Calculations on AsGePt (P213, No. 198) with r2SCAN yield a net magnetization of 0.00 Bohr magnetons per atom. With vdW-DF-cx, we obtain for GaGeSe (R-3m, No. 166) a net magnetization of 0.00 Bohr magnetons per atom. With r2SCAN, we obtain for GeOY (P4/nmm, No. 129) a net magnetization of 0.00 Bohr magnetons per atom. Calculations on Lu8Nb8O31 (P1, No. 1) with r2SCAN yield a net magnetization of 0.00 Bohr magnetons per atom. With r2SCAN+rVV10, we obtain for ordered In0.75Ga0.25P (P-4m2, No. 115) a net magnetization of 0.00 Bohr magnetons per atom. Calculations on Na4MgIn2GeSe2S6 (P2/m) with r2SCANh yield a net magnetization of 0.00 Bohr magnetons per atom. Calculations on rock-salt AgCl (Fm-3m) with rev-vdW-DF2 yield a net magnetization of 0.00 Bohr magnetons per atom. Calculations on Mo2O8SmTl (Pbcn, No. 60) with r2SCAN+rVV10 (remark: 4f moments left out) yield a net magnetization of 0.00 Bohr magnetons per atom. Calculations on Ba2H3LuMgO3 (R3m, No. 160) with HSEsol yield a net magnetization of 0.00 Bohr magnetons per atom. Calculations on Al4Cu2S7 (C2, No. 5) with HSE06 yield a net magnetization of 0.00 Bohr magnetons per atom. With HSE06, we obtain for O6Si2Ti (I-42d, No. 122) a net magnetization of 0.00 Bohr magnetons per atom. With r2SCAN, we obtain for O16Sn9Ti3 (C222, No. 21) a net magnetization of 0.00 Bohr magnetons per atom.